{"formula": "single gas-phase pair of neutral He and Cr atoms", "case": "lowest electronic state found, relative to the separate atoms", "xc": "scalar-relativistic LDA", "remark": "not checked against measurements", "V(r = 2 Å) [eV]": 0.226, "V(r = 2.2 Å) [eV]": 0.130, "V(r = 2.4 Å) [eV]": 0.072, "V(r = 2.6 Å) [eV]": 0.035, "V(r = 2.8 Å) [eV]": 0.012}
{"formula": "added oxygen atom in amorphous Mo₂C", "case": "in one cell, at the most stable site, with nearby atoms Mo 2.05, Mo 2.05, Mo 2.06, Mo 2.06, Mo 2.25 Å away, without zero-point energy", "xc": "r2SCAN", "remark": "not checked against measurements; a learned potential made the glass", "energy change per atom on dissolving from triplet O₂ gas into the most stable site [eV]": -2.42}
{"formula": "bare CoSi2(111), ending in a Si-Co-Si trilayer", "case": "surface Si atom (bonded to 3 Co and 2 Si, and to N of the adsorbate; level with the adsorbate-free surface's top heavy atom; one of 2 alike) beside intact adsorbed NO, coverage 0.91 per nm²", "xc": "r²SCAN on r²SCAN+rVV10 geometries", "initial-state Bader charge of Si (no core hole) [e]": 0.86, "Si Bader charge (core-hole state, incl. hole charge) [e]": 0.15}
{"formula": "Cu", "sg": "Fm-3m", "case": "H-S pair (interstitial H and S on Cu's site), 108-site supercell", "xc": "RPBE on rescaled r²SCAN geometries", "remark": "not checked against measurements", "maximum binding energy among the configurations examined (attraction positive) [eV]": 0.040}
{"formula": "V_O in a-In-Ga-Zn-O (In:Ga:Zn = 5:1:6)", "case": "162-atom sample no. 7", "xc": "r2SCAN", "remark": "a learned potential made the glass; not checked against measurements; the RPA puts such levels lower in energy; corrected for the glass's own relaxation", "EC − ε(+2/0) with each charge state at its lowest-energy site [eV]": -0.60}
{"formula": "gaseous PGMEA⁻", "case": "doublet, in loosely held pieces, anion of: 1-methoxy-2-propyl acetate", "xc": "ωB97X-D3(BJ)", "remark": "the ion is at best metastable", "E_ZPE [eV]": 4.688}
{"formula": "polar Pca2₁ phase of Hf₀.₅Zr₀.₅O₂ with 6.25 cat.% Sc and compensating vacancies on 1.56% of O sites", "case": "clamped to the polar phase's (111) plane at +2% biaxial strain, in its own lowest orientation, one quasi-random Hf15Zr15Sc2O63 cell", "xc": "PBEsol", "remark": "not checked against measurements", "energy above the polar Pca2_1 film [meV per formula unit]": 0.0}
{"formula": "substitutional Pt at the Rh site 2.3 Å below the Al/Rh-terminated RhAl(110) surface", "xc": "r²SCAN+rVV10 on rescaled rev-vdW-DF2 geometries", "remark": "the same calculation in rev-vdW-DF2 missed its lab check on pure metals", "substitution energy of Pt for Rh relative to bulk Pt and bulk Rh [eV]": 0.10, "energy of segregation from the corresponding site 4.3 Å deep to this site (negative if favorable) [eV]": -0.21}
{"formula": "gas-phase dissociation TiF4(AsH3)⁺ (in loosely held pieces) → TiF4⁺ + AsH3", "xc": "ωB97M-V//ωB97X-D3(BJ)", "remark": "not checked against measurements", "dissociation energy at 0 K [eV]": 5.00}
{"formula": "polar dissociation of an isolated FeH₂ molecule to FeH⁺ and H⁻ by electron impact", "xc": "r²SCAN-D4//ωB97X-D3(BJ)", "remark": "not checked against measurements", "thermochemical onset at 0 K [eV]": 9.65}
{"formula": "4H-SiC", "sg": "P63mc", "case": "In on Si's site, 4H polytype, charge 0, spin 1/2, on the hexagonal site of Si, about C1 symmetry, nucleus: In with 4 C at 2.10 to 2.18 Å, part of the defect, 2.18 Å from the atom with the most spin", "xc": "r²SCAN on HSE06 geometries", "quadrupolar coupling constant CQ of ¹¹⁵In [MHz]": 275, "N↑ − N↓ in the atom's Voronoi cell [electrons]": 0.038}
{"formula": "HfO2", "sg": "Pca21", "case": "N on O's site, on the 4a site with 3 Hf + 1 O neighbours at a mean 2.21 Å", "xc": "DD-RSH-CAM", "remark": "an unsure finite-size correction; the carriers may be the host's own; a charge may not be stable; this method missed its lab check", "(5+/4+) level relative to the valence band maximum [eV]": 0.66, "(5+/4+) level's depth below the conduction band minimum [eV]": 6.45}
{"formula": "In-Ga-Zn oxide (amorphous, 3:2:1 metal atomic ratio)", "case": "O atom (bonded to 4 In; 3.60 Å from the defect) at interstitial H (charge -1; as a hydroxyl; nearest metals Zn at 2.3 Å, In at 2.5 Å, Ga at 2.6 Å, In at 2.8 Å and In at 3.4 Å)", "xc": "r2SCAN", "remark": "such values missed their lab check; a learned potential made the glass; it may ionize in a larger cell; metals trap two of the electrons, and in HSE06 such forms are almost never as stable as charge +1", "¹⁷O C_Q [MHz]": 2.38, "η (EFG)": 0.63}
{"formula": "reaction Ti(N(CH3)2)2N* → Ti(N(CH3)2)2* + N* on N/Ti-terminated TiN(100)", "xc": "rev-vdW-DF2", "remark": "this method puts whole depositions too far uphill", "ΔrE for separately adsorbed species [eV]": 2.90}
{"formula": "β-Si3N4(0001) with 6.0 OH and 6.0 NH per nm², after replacing 2.0 OH per nm² by Cl", "case": "1.50 nm² cell", "xc": "r²SCAN+rVV10", "remark": "from a provisional projection; the starting surface has a lower form", "mean ICOHP in the starting surface of the silicon–nitrogen back bonds that remain intact, surface Si subsequently bonded to 1 added Cl [eV]": -8.18, "final-state average ICOHP of the unbroken back bonds to N of surface Si atoms having 1 added Cl neighbors [eV]": -8.15}
{"formula": "organosilicate glass (SiCOH) with 25% of its bridges as Si-CH₂-Si (Si₃₂C₁₆O₄₈H₃₂ model)", "case": "reaction Si-O + H2 → Si-H + H-O of one molecule with one Si-O bond, at one 1.63 Å bond picked for a low transition state, with the attacked Si bonded to 3 O and 1 C, and the leaving O to 2 Si at an angle of 127° to the bond", "xc": "r²SCAN on r²SCAN+rVV10 geometries", "remark": "the same calculation in r2SCAN+rVV10 missed its lab check on reaction energies; the glass is a bond-switching model", "energy of the product minus that of the free molecule plus the empty glass [eV]": 1.77}
{"formula": "fragmentation of adsorbed SiH₃OH into SiH₃ and OH adspecies on Si-terminated Mo₃Si(110)", "xc": "harmonic transition-state theory on RPBE//rev-vdW-DF2", "log10(kf/s⁻¹) at 200 °C": 8.5, "log10(kf/s⁻¹) at 300 °C": 9.2, "log10(kf/s⁻¹) at 400 °C": 9.7, "log10 of the reverse rate constant in s⁻¹ at 300 °C, per site at unit coverages": 10.5, "log10 of the reactive sticking coefficient at 300 °C": -0.5}
{"formula": "cubic ruthenium metal", "sg": "Fm-3m, No. 225", "case": "Ti_Ru at the ISF on the (111) plane, relative to its site in the bulk", "xc": "r²SCAN (VASP)", "remark": "not checked against measurements", "site energy at 1.1 Å from the fault center (hexagonal stacking) [eV]": 0.151, "E_seg (cubic stacking, 3.2 Å from the fault midplane) [eV]": 0.024, "E_seg (cubic stacking, 5.4 Å from the fault midplane) [eV]": -0.067, "E_seg (cubic stacking, 9.8 Å from the fault midplane) [eV]": -0.001}
{"formula": "P42/nmc tetragonal ZrO₂ containing 25% germanium on the metal sites", "case": "stress-free, one quasi-random Zr24Ge8O64 cell", "xc": "r2SCAN", "remark": "not checked against measurements; the tetragonal cell is distorted, and is tetragonal only on average", "mean electronic dielectric constant": 4.78}
{"formula": "monoclinic hafnium zirconate", "sg": "Pc, No. 7", "case": "La at the Hf position, polar orthorhombic phase, Hf and Zr in alternate (001) planes, charge +2, spin 3/2, about C1 symmetry, nucleus: O with 1 O at 2.08 Å, 1 Hf at 2.11 Å, 1 Zr at 2.11 Å and 1 La at 2.32 Å, 5.2 Å from the atom with the most spin", "xc": "HSE06", "remark": "a lower, rearranged state exists; the defect's images may have set the spin's place", "p-orbital spin population in the atom's PAW sphere [electrons]": 0.457}
{"formula": "free-standing (110)-oriented anatase TiO₂ film (I41/amd, 8 cation layers thick)", "case": "bare", "xc": "one-shot HSE06 on r²SCAN+rVV10 orbitals and geometries", "remark": "not checked against measurements; one-shot gaps come out too wide in this compound; the k-mesh can miss a band edge", "depth of the conduction band minimum below the vacuum level, averaged over both faces [eV]": 3.52, "computed bandgap energy (counting any surface states) [eV]": 4.48}
{"formula": "glassy InGaZnO₄", "case": "O atom (bonded to 1 In and 2 Ga; to 3 Ga without the defect; 2.56 Å from the defect) at interstitial H (charge -1; as H on metal; nearest metals Ga at 1.5 Å, Zn at 2.3 Å, Ga at 2.5 Å, Ga at 2.9 Å and Zn at 3.0 Å)", "xc": "r2SCAN", "remark": "such values missed their lab check; a learned potential made the glass; the structure isn't a minimum in HSE06; usually not the lowest form at this charge", "¹⁷O C_Q [MHz]": 5.49, "η (EFG)": 0.72}
{"formula": "polar dissociation of an isolated COF₂ molecule to FCO⁺ and F⁻ by electron impact", "xc": "B2GP-PLYP-D3(BJ)//ωB97X-D3(BJ)", "remark": "not checked against measurements", "thermochemical onset at 0 K [eV]": 11.09}
{"formula": "Σ19 (331) symmetric tilt boundary about [1-10] in RuAl with the CsCl structure", "xc": "r2SCAN", "remark": "not checked against measurements", "ideal work of separation [J/m^2]": 3.61}
{"formula": "Mo", "sg": "Im-3m", "case": "Pd on Mo's site", "xc": "LAK + defect scattering theory", "specific residual resistivity (dilute limit) [μΩ cm per at.%]": 7.08}
{"formula": "the reaction cyclo[C(CH3)(SiH2)CHCHCHCH]* → (MeCp)* + SiH2* on Si-terminated PtSi(011) (axes b < a < c)", "xc": "optB88-vdW//rev-vdW-DF2", "remark": "not checked against measurements", "ΔrE for separately adsorbed species [eV]": 0.39}
{"formula": "the reaction Rh(EtCp)(chd)* + O* → Rh(chd)* + cyclo[C(CH2CH3)(O)CHCHCHCH]* on Rh(111)", "case": "chd: 1,3-cyclohexadiene", "xc": "rev-vdW-DF2", "remark": "this method missed its lab check; the path may rise further; a lower path, on which other bonds change too, may exist; only an estimate, as no saddle converged", "activation energy relative to the separately adsorbed reactants [eV]": 0.78}
{"formula": "O vacancy near the amorphous Al₂O₃/β-Ga₂O₃(-201) interface", "case": "1.1 Å into the amorphous Al2O3 from interface 1, total charge 0, reaction: the O vacancy + H2 → 2 H on its cations", "xc": "HISS", "remark": "one path at one site in one model; not checked against measurements", "forward activation energy [eV]": 0.42, "activation energy for the reverse reaction, Ea,r [eV]": 2.81, "reaction energy, ΔE [eV]": -2.39}
{"formula": "single gas-phase pair of neutral In and W atoms", "case": "lowest electronic state found, head-on collision, by centre-of-mass energy", "xc": "scalar-relativistic MP2", "remark": "not checked against measurements", "r_min(E = 300 eV) [Å]": 0.978}
{"formula": "HCl + GeH₂(OH)(SiH₃) reaction yielding H₂O + GeH₂Cl(SiH₃) in water", "case": "undissociated molecules at 1 mol/L in pure water, no explicit solvent", "xc": "DLPNO-CCSD(T)/CBS//B3LYP-D4 plus ωB97M-V/SMD solvation", "remark": "checked against only a few measurements", "free energy of reaction ΔGr (T = 25 °C) [kJ mol⁻¹]": -54.7}
{"formula": "gas-phase conversion of Hf(CH₃O)₄ to Hf(CH₃O)₃(SiH₃) via silylation by SiH₄ with release of CH₃OH", "xc": "ωB97M-V//ωB97X-D3(BJ)", "remark": "not checked against measurements; the saddle lies below the separated products", "H(TS) − H(separated reactants) at 298 K on the singlet (S = 0) surface [kJ mol⁻¹]": 149.6}
{"formula": "the reaction SiOC(CH3)(CHC(CH3)(O))* → acac* + Si* on Ir(211)", "case": "acac: acetylacetonate", "xc": "r²SCAN+rVV10//rev-vdW-DF2", "remark": "the same calculation in rev-vdW-DF2 missed its lab check; a much lower path may exist; an earlier saddle may be higher; no saddle, and the path may rise further", "barrier along the proposed path, relative to the adsorbed reactant [eV]": 1.48}